Task: estimate the SG4 result for orthorhombic Re2MoWTe8 in Imm2 (remark: doubtful: it includes the strain energy of another functional's geometry).
Answer: formation energy per atom 0.01 eV per atom

Task: estimate the SCAN+rVV10 result for InGaP2 in R3m (R3m order with 12% unlike pairs) (remark: doubtful: it includes the strain energy of another functional's geometry).
Answer: formation energy per atom -0.34 eV per atom

Q: What does r²SCAN give for Hf5Se4 in I4/m?
A: The crystallographic density Dx is 10.57 g/cm^3, the average distance from each atom to its closest neighbor is 2.749 Å, the a is 10.40 Å, the lattice parameter c is 3.509 Å and the mean radius of the first coordination shell around the hafnium site is 2.876 Å.

Task: estimate the HSE06 result for orthorhombic Al3Co3MoNb in Pmm2.
Answer: D(E) averaged from about 0.2 eV below to about 0.2 eV above EF 0.312 states/eV per atom, degree of spin polarisation around EF 31.43 % and largest on-site spin moment 2.087 Bohr magnetons

Task: estimate the MACE-MPA-0+D3(BJ) (machine-learned potential) result for monoclinic C6H9BrN2Se2 in C2/c.
Answer: lowest zone-center optical phonon frequency (negative if imaginary) 21.36 1/cm

Task: estimate the B1WC result for CdSc2O4 in Fd-3m (at 4 GPa).
Answer: computed direct band gap 4.320 eV

Task: estimate the r²SCAN result for monoclinic SnLi2GeS4 in Cm (-0.5% (100) biaxial strain).
Answer: average electron effective mass 0.50 m_0

Q: What does r²SCAN give for trigonal ordered Ga0.5Al0.5Sb in P3m1?
A: The computed direct band gap is 0.596 eV.

Q: What does r²SCAN give for orthorhombic HgGe2SnS4 in Cmmm?
A: The crystallographic density Dx is 5.782 g/cm^3, the average distance from each atom to its closest neighbor is 2.763 Å, the a is 7.778 Å, the lattice parameter b is 11.13 Å, the lattice parameter c is 3.932 Å and the average distance from the Ge site to its 6 nearest neighbors is 2.771 Å.

Q: What does B3LYP give for BaPb2 in Pnma?
A: The cell volume per atom is 42.1 Å3/atom.

Task: estimate the vdW-DF3-opt2 result for cubic V12GeAs3 in Fm-3.
Answer: formation energy per atom -0.43 eV per atom

Task: estimate the LDA result for Si8Ge3C3Sn2 in Pm.
Answer: D(E) averaged from about 0.4 eV below to about 0.4 eV above EF 0.123 states/eV per atom